crystal; space group; functional; result
TlEu(SO4)2; P2/c; r2SCAN; "nearest neighbours (S–O) 1.45 Å; nearest neighbours (Eu–O) 2.34 Å; nearest neighbours (Tl–O) 3.00 Å"
Sr2PtCu; P2_1/m, No. 11; r2SCAN; "nearest neighbours (Pt–Cu) 2.58 Å; nearest neighbours (Sr–Cu) 3.09 Å"
RbCaNpBr6; P-31c, No. 163; r2SCAN+rVV10; "nearest neighbours (Ca–Br) 2.88 Å; nearest neighbours (Np–Br) 2.90 Å; nearest neighbours (Rb–Br) 3.38 Å"
HgBiAs; R3m, No. 160; r2SCAN+rVV10; "nearest neighbours (Bi–As) 2.79 Å; nearest neighbours (Hg–As) 3.18 Å"
TiPtZn; P63/mmc; r2SCAN; "nearest neighbours (Pt–Zn) 2.54 Å; nearest neighbours (Ti–Ti) 2.66 Å"
Ca3Pd4Zn4; Immm; r2SCAN; "nearest neighbours (Pd–Zn) 2.46 Å; nearest neighbours (Ca–Pd) 3.13 Å"
Y6C2O3N; C2/m; r2SCAN; "nearest neighbours (Y–C) 2.43 Å; nearest neighbours (Y–N) 2.43 Å; nearest neighbours (Y–O) 2.49 Å"
Sr6SnO8; Fm-3m; r2SCAN; "nearest neighbours (Sn–O) 2.13 Å; nearest neighbours (Sr–O) 2.53 Å"
LaYRuPd; F-43m; r2SCAN; "nearest neighbours (La–Pd) 3.05 Å; nearest neighbours (Y–Ru) 3.05 Å"
Cs2GeSe3; C2/m, No. 12; r2SCAN+rVV10; "nearest neighbours (Ge–Se) 2.30 Å; nearest neighbours (Cs–Se) 3.51 Å"
C16H18Cu3N2O18P4; P-1, No. 2; r2SCAN+rVV10; "nearest neighbours (H–O) 0.98 Å; nearest neighbours (N–H) 1.04 Å; nearest neighbours (H–C) 1.08 Å; nearest neighbours (C–O) 1.25 Å; nearest neighbours (C–C) 1.38 Å; nearest neighbours (P–O) 1.51 Å"
TlPdGaF6; P312, No. 149; r2SCAN; "nearest neighbours (Ga–F) 1.90 Å; nearest neighbours (Pd–F) 2.18 Å; nearest neighbours (Tl–F) 2.78 Å"
BaSr2In2Sb4; C2/m; r2SCAN+rVV10; "nearest neighbours (In–Sb) 2.90 Å; nearest neighbours (Sr–Sb) 3.43 Å; nearest neighbours (Ba–Sb) 3.46 Å"
La5AuGa2; I4/mcm, No. 140; r2SCAN; "nearest neighbours (Ga–Ga) 2.55 Å; nearest neighbours (La–Ga) 3.17 Å; nearest neighbours (La–Au) 3.30 Å"
C3H10NO5P; P2_1/c, No. 14; r2SCAN+rVV10; "nearest neighbours (H–O) 0.98 Å; nearest neighbours (H–N) 1.04 Å; nearest neighbours (C–H) 1.09 Å; nearest neighbours (C–O) 1.22 Å; nearest neighbours (H–P) 1.41 Å; nearest neighbours (P–O) 1.51 Å"
Fr2RaP2O6; R-3m, No. 166; r2SCAN; "nearest neighbours (P–O) 1.54 Å; nearest neighbours (Ra–O) 2.74 Å; nearest neighbours (Fr–O) 3.28 Å"